- cubic Cd4Te3Se (P-43m, No. 215), (001) in-plane biaxial strain of +0.8%: DFT (r2SCAN) hole eff. mass (directional harmonic avg.) 0.216 m0, strain energy per atom 0.432 meV per atom, ⟨σ∥⟩ (tension positive) 0.315 GPa
- B1 aluminum nitride, -3% strain along the [110] axis, no transverse cell relaxation: WC hole eff. mass (directional harmonic avg.) 0.626 m0
- trigonal Bi2SiN2O2 (P-3m1, No. 164): DFT (PBEsol) hole eff. mass (directional harmonic avg.) 1.133 m0, elastic constant C11 124.4 GPa, elastic constant C12 65.81 GPa, elastic constant C13 81.86 GPa, elastic constant C33 193.7 GPa
- SnS2 (R-3m), +1.5% biaxial strain in the (10-10) plane: rev-vdW-DF2 (remark: doubtful) hole eff. mass (directional harmonic avg.) 1.159 m0
- monoclinic TaNb3N4 (Cm, No. 8): DFT (r2SCAN) hole eff. mass (directional harmonic avg.) 0.187 m0
- tetragonal Sr2Ca2Sb2S (I4/mmm, No. 139): DFT (PBEsol) hole eff. mass (directional harmonic avg.) 0.329 m0
- trigonal Cd5Hg3S8 (P3m1, No. 156), (11-20) in-plane biaxial strain of -1.6%: DFT (r2SCAN) hole eff. mass (directional harmonic avg.) 0.311 m0, strain energy per atom 3.209 meV per atom, ⟨σ∥⟩ (tension positive) -1.138 GPa
- InGa3Al4Se8 (P3m1): BEEF-vdW hole eff. mass (directional harmonic avg.) 0.896 m0